the gas-phase protolysis Pt(MeCp)(CH3)3 + HI → Pt(MeCp)(CH3)2I + CH4 was studied in transition-state theory with Eckart tunneling on ωB97M-V//ωB97X-D3(BJ) (remark: this method missed its lab check on rates), where its log10 of the rate constant in cm³ molecule⁻¹ s⁻¹ (100 °C, high-pressure limit) equals -26.8, its log10 of the rate constant in cm³ molecule⁻¹ s⁻¹ (200 °C, high-pressure limit) equals -24.2, its log10 of the rate constant in cm³ molecule⁻¹ s⁻¹ (300 °C, high-pressure limit) equals -22.5 and its log10 of the rate constant in cm³ molecule⁻¹ s⁻¹ (400 °C, high-pressure limit) equals -21.2.
the silyl-transfer reaction WBr5 + Si2H6 → W(SiH3)Br4 + SiH3Br in the gas phase was studied in transition-state theory with Eckart tunneling on ωB97M-V//ωB97X-D3(BJ) (remark: not checked against measurements; strong spin-orbit coupling is left out), where its log10 of the rate constant in cm³ molecule⁻¹ s⁻¹ (100 °C, high-pressure limit) equals -31.6, its log10 of the rate constant in cm³ molecule⁻¹ s⁻¹ (200 °C, high-pressure limit) equals -28.2, its log10 of the rate constant in cm³ molecule⁻¹ s⁻¹ (300 °C, high-pressure limit) equals -26.0 and its log10 of the rate constant in cm³ molecule⁻¹ s⁻¹ (400 °C, high-pressure limit) equals -24.4.
the gas-phase addition MoO2F2 + HI → MoO(OH)F2I was studied in transition-state theory with Eckart tunneling on PW6B95-D3(BJ)//ωB97X-D3(BJ) (remark: not checked against measurements; may be far slower at low pressure), where its log10 of the rate constant in cm³ molecule⁻¹ s⁻¹ (100 °C, high-pressure limit) equals -21.2, its log10 of the rate constant in cm³ molecule⁻¹ s⁻¹ (200 °C, high-pressure limit) equals -19.6, its log10 of the rate constant in cm³ molecule⁻¹ s⁻¹ (300 °C, high-pressure limit) equals -18.5 and its log10 of the rate constant in cm³ molecule⁻¹ s⁻¹ (400 °C, high-pressure limit) equals -17.7.
the gas-phase reaction Hf(CH3O)3Cp + cyclo[NHSiH2NHSiH2] → Hf(cyclo[NSiH2NHSiH2])(CH3O)3 + CpH (second reactant: a molecular model of a silazane ring of two Si; surface modeled: silicon nitride) was studied in transition-state theory with Eckart tunneling on PBE0-D3(BJ)//ωB97X-D3(BJ) (remark: not checked against measurements; a structure keeps a stray imaginary mode), where its log10 of the rate constant in cm³ molecule⁻¹ s⁻¹ (100 °C, high-pressure limit) equals -27.5, its log10 of the rate constant in cm³ molecule⁻¹ s⁻¹ (200 °C, high-pressure limit) equals -25.1, its log10 of the rate constant in cm³ molecule⁻¹ s⁻¹ (300 °C, high-pressure limit) equals -23.4 and its log10 of the rate constant in cm³ molecule⁻¹ s⁻¹ (400 °C, high-pressure limit) equals -22.2.
the bimolecular gas-phase addition step H2 + RuO4 → RuH(O)3(OH) was studied in transition-state theory with Eckart tunneling on r2SCAN-D4//ωB97X-D3(BJ) (remark: not checked against measurements; may be far slower at low pressure), where its log10 of the rate constant in cm³ molecule⁻¹ s⁻¹ (100 °C, high-pressure limit) equals -40.5, its log10 of the rate constant in cm³ molecule⁻¹ s⁻¹ (200 °C, high-pressure limit) equals -35.3, its log10 of the rate constant in cm³ molecule⁻¹ s⁻¹ (300 °C, high-pressure limit) equals -31.4 and its log10 of the rate constant in cm³ molecule⁻¹ s⁻¹ (400 °C, high-pressure limit) equals -28.5.
the gas-phase abstraction Ru(CH2CHCHCH2)(PhEt) + CH3 → Ru(cyclo[C(CHCH3)CHCHCHCHCH])(CH2CHCHCH2) + CH4 (PhEt: ethylbenzene) was studied in transition-state theory with Eckart tunneling on PW6B95-D3(BJ)//ωB97X-D3(BJ) (remark: not checked against measurements), where its log10 of the rate constant in cm³ molecule⁻¹ s⁻¹ (100 °C, high-pressure limit) equals -16.6, its log10 of the rate constant in cm³ molecule⁻¹ s⁻¹ (200 °C, high-pressure limit) equals -16.0, its log10 of the rate constant in cm³ molecule⁻¹ s⁻¹ (300 °C, high-pressure limit) equals -15.5 and its log10 of the rate constant in cm³ molecule⁻¹ s⁻¹ (400 °C, high-pressure limit) equals -15.1.
Within transition-state theory with Eckart tunneling on r2SCAN-D4//ωB97X-D3(BJ), the gas-phase oxidative addition Pt(CH3)2(cod) + HCl → PtH(CH3)2(cod)Cl (cod: 1,5-cyclooctadiene) (remark: the same calculation in ωB97M-V missed its lab check on rates; may be far slower at low pressure) is found to have a log10 of the rate constant in cm³ molecule⁻¹ s⁻¹ (100 °C, high-pressure limit) of -24.8, a log10 of the rate constant in cm³ molecule⁻¹ s⁻¹ (200 °C, high-pressure limit) of -22.3, a log10 of the rate constant in cm³ molecule⁻¹ s⁻¹ (300 °C, high-pressure limit) of -20.7 and a log10 of the rate constant in cm³ molecule⁻¹ s⁻¹ (400 °C, high-pressure limit) of -19.5.
the silyl-transfer reaction NiCl2 + SiH4 → Ni(SiH3)Cl + HCl in the gas phase was studied in transition-state theory with Eckart tunneling on CCSD(T)//ωB97X-D3(BJ) (remark: not checked against measurements; a large T1 diagnostic; its basis overbinds saddles with such heavy atoms, so the barrier is probably too low), where its log10 of the rate constant in cm³ molecule⁻¹ s⁻¹ (100 °C, high-pressure limit) equals -28.2, its log10 of the rate constant in cm³ molecule⁻¹ s⁻¹ (200 °C, high-pressure limit) equals -24.6, its log10 of the rate constant in cm³ molecule⁻¹ s⁻¹ (300 °C, high-pressure limit) equals -22.2 and its log10 of the rate constant in cm³ molecule⁻¹ s⁻¹ (400 °C, high-pressure limit) equals -20.5.
Within transition-state theory with Eckart tunneling on PW6B95-D3(BJ)//ωB97X-D3(BJ), the exchange reaction Si(CH3)4(g) + SiH2Cl2(g) → SiCl(CH3)3(g) + SiH2ClCH3(g) (remark: not checked against measurements) is found to have a log10 of the rate constant in cm³ molecule⁻¹ s⁻¹ (100 °C, high-pressure limit) of -45.0, a log10 of the rate constant in cm³ molecule⁻¹ s⁻¹ (200 °C, high-pressure limit) of -38.6, a log10 of the rate constant in cm³ molecule⁻¹ s⁻¹ (300 °C, high-pressure limit) of -34.4 and a log10 of the rate constant in cm³ molecule⁻¹ s⁻¹ (400 °C, high-pressure limit) of -31.5.
Within transition-state theory with Eckart tunneling on PW6B95-D3(BJ)//ωB97X-D3(BJ), the gas-phase protolysis MoCl5 + (CH3)3CNH2 → Mo((CH3)3CNH)Cl4 + HCl (remark: the same calculation in ωB97M-V missed its lab check on rates) is found to have a log10 of the rate constant in cm³ molecule⁻¹ s⁻¹ (100 °C, high-pressure limit) of -18.2, a log10 of the rate constant in cm³ molecule⁻¹ s⁻¹ (200 °C, high-pressure limit) of -17.7, a log10 of the rate constant in cm³ molecule⁻¹ s⁻¹ (300 °C, high-pressure limit) of -17.3 and a log10 of the rate constant in cm³ molecule⁻¹ s⁻¹ (400 °C, high-pressure limit) of -17.0.
Within transition-state theory with Eckart tunneling on r2SCAN-D4//ωB97X-D3(BJ), the gas-phase ligand exchange Ti(N(CH3)2)3Cp + BH3 → TiH(N(CH3)2)2Cp + BH2N(CH3)2 (remark: not checked against measurements; in ωB97M-V at 300 °C it's limited by collisions, so only an upper bound; overstated, as the saddle lies below the reactants) is found to have a log10 of the rate constant in cm³ molecule⁻¹ s⁻¹ (100 °C, high-pressure limit) of -9.2, a log10 of the rate constant in cm³ molecule⁻¹ s⁻¹ (200 °C, high-pressure limit) of -9.2, a log10 of the rate constant in cm³ molecule⁻¹ s⁻¹ (300 °C, high-pressure limit) of -9.1 and a log10 of the rate constant in cm³ molecule⁻¹ s⁻¹ (400 °C, high-pressure limit) of -9.1.
the gas-phase protolysis SiH3N(CH3)2 + HCOOH → SiH3OCHO + HN(CH3)2 was studied in transition-state theory with Eckart tunneling on PW6B95-D3(BJ)//ωB97X-D3(BJ) (remark: the same calculation in ωB97M-V missed its lab check on rates; overstated, as the saddle lies below the reactants), where its log10 of the rate constant in cm³ molecule⁻¹ s⁻¹ (100 °C, high-pressure limit) equals -12.5, its log10 of the rate constant in cm³ molecule⁻¹ s⁻¹ (200 °C, high-pressure limit) equals -13.0, its log10 of the rate constant in cm³ molecule⁻¹ s⁻¹ (300 °C, high-pressure limit) equals -13.3 and its log10 of the rate constant in cm³ molecule⁻¹ s⁻¹ (400 °C, high-pressure limit) equals -13.5.
Within transition-state theory with Eckart tunneling on PW6B95-D3(BJ)//ωB97X-D3(BJ), the gas-phase protolysis AlCl3 + HCOOH → Al(HCOO)Cl2 + HCl (remark: the same calculation in ωB97M-V missed its lab check on rates; overstated, as the saddle lies below the reactants) is found to have a log10 of the rate constant in cm³ molecule⁻¹ s⁻¹ (100 °C, high-pressure limit) of -10.4, a log10 of the rate constant in cm³ molecule⁻¹ s⁻¹ (200 °C, high-pressure limit) of -11.1, a log10 of the rate constant in cm³ molecule⁻¹ s⁻¹ (300 °C, high-pressure limit) of -11.5 and a log10 of the rate constant in cm³ molecule⁻¹ s⁻¹ (400 °C, high-pressure limit) of -11.8.
Within transition-state theory with Eckart tunneling on PBE0-D3(BJ)//ωB97X-D3(BJ), the gas-phase abstraction Ni(EtCp)2 + H → Ni(cyclo[C(CHCH3)CHCHCHCH])(EtCp) + H2 (remark: not checked against measurements) is found to have a log10 of the rate constant in cm³ molecule⁻¹ s⁻¹ (100 °C, high-pressure limit) of -18.0, a log10 of the rate constant in cm³ molecule⁻¹ s⁻¹ (200 °C, high-pressure limit) of -16.7, a log10 of the rate constant in cm³ molecule⁻¹ s⁻¹ (300 °C, high-pressure limit) of -15.7 and a log10 of the rate constant in cm³ molecule⁻¹ s⁻¹ (400 °C, high-pressure limit) of -15.1.
Within transition-state theory with Eckart tunneling on PW6B95-D3(BJ)//ωB97X-D3(BJ), the gas-phase reaction HfCl4 + cyclo[CH2SiH2CH2SiH2] → Hf(CH2SiH2CH2SiH2Cl)Cl3 (second reactant: a molecular model of a carbosilane ring of two Si; surface modeled: a low-k organosilicate) (remark: not checked against measurements; another of the model's groups binds in the highest saddle, which may lie too low) is found to have a log10 of the rate constant in cm³ molecule⁻¹ s⁻¹ (100 °C, high-pressure limit) of -27.2, a log10 of the rate constant in cm³ molecule⁻¹ s⁻¹ (200 °C, high-pressure limit) of -24.6, a log10 of the rate constant in cm³ molecule⁻¹ s⁻¹ (300 °C, high-pressure limit) of -22.9 and a log10 of the rate constant in cm³ molecule⁻¹ s⁻¹ (400 °C, high-pressure limit) of -21.6.
the gas-phase reaction Si(OCH3)3(CH2CH2CH3) + SiF(OH)(OSiH3)2 → Si(OCH3)2(CH2CH2CH3)(OSiF(OSiH3)2) + CH3OH (second reactant: a molecular model of a silanol beside a fluoride; surface modeled: silica) was studied in transition-state theory with Eckart tunneling on r2SCAN-D4//ωB97X-D3(BJ) (remark: not checked against measurements), where its log10 of the rate constant in cm³ molecule⁻¹ s⁻¹ (100 °C, high-pressure limit) equals -26.2, its log10 of the rate constant in cm³ molecule⁻¹ s⁻¹ (200 °C, high-pressure limit) equals -24.6, its log10 of the rate constant in cm³ molecule⁻¹ s⁻¹ (300 °C, high-pressure limit) equals -23.5 and its log10 of the rate constant in cm³ molecule⁻¹ s⁻¹ (400 °C, high-pressure limit) equals -22.6.